First-principles data

A sheet of NbWS4 (Pm) (1 layer) was studied in r2SCAN meta-GGA (remark: doubtful: it includes the strain energy of another functional's geometry), where its ΔHf equals -1.05 eV per atom. The neutral Vac_S defect (next to 3 Ti) in trigonal SnTiS2Te2 (P3m1) (relative to the pure elements, supercell of 24 atoms) was studied in PET-OMat-S (machine-learned potential) (remark: doubtful: it includes the strain energy of another functional's geometry), where its energy of formation equals 2.74 eV. A neutral Al interstitial in Al2TeSe (R3m) (52-atom cell, from the pure elements) was studied in PBE+D3(BJ), where its energy of formation equals 1.60 eV. Within GGA-PBEsol, the (110) facet of orthorhombic SnWS2Te2 (Imm2) (16.1 Å thick film) is found to have a surface energy of 0.25 J/m^2. Within GGA-PBEsol, the (010) facet of monoclinic BiSbSTe2 (Cm) (6.3 Å thick film) (remark: doubtful: the gap is so narrow that the bands may be crossed or inverted) is found to have a calculated direct gap Eg,dir of 0.126 eV. Within GGA-PBEsol, the (100) surface of Sr2ZrTiO6 (I4/m) (8.4 Å film) is found to have an average nearest-neighbor distance of 2.039 angstrom, a slab thickness d between the centres of the outermost atoms of 7.620 angstrom and a separation of the closest pair of atoms of 1.758 angstrom. Within GGA-PBEsol, hexagonal Co3ZrB2 (P6/mmm) is found to have a density of states N(E) averaged over approximately EF ± 0.4 eV of 0.568 states/eV per atom. The (110) surface of NbPt2Al3 (Pmc21) (11.2 Å film) was studied in GGA-PBE, where its surface energy equals 1.76 J/m^2. Within r2SCAN meta-GGA, a neutral Si vacancy (site 2 of 2) in GdScSi2 (Amm2) (28-atom cell, from the pure elements) (remark: doubtful: it includes the strain energy of another functional's geometry) is found to have an energy of formation of 2.40 eV. Within GGA-PBE, cubic PbCs2GeCl6 (Fm-3m) is found to have a ΔHf of -1.48 eV per atom. The (001) facet of δ-hafnium(III) nitride (9.0 Å thick film) was studied in r2SCAN meta-GGA (remark: doubtful: it includes the strain energy of another functional's geometry), where its surface energy equals 1.74 J/m^2. Within r2SCAN meta-GGA, the (10-10) facet of hexagonal cadmium(II) telluride (4.0 Å thick film) is found to have an electron affinity (EA) of 3.40 eV. When CdTe (F-43m) is measured, the electron affinity is 4.28 eV (p-type).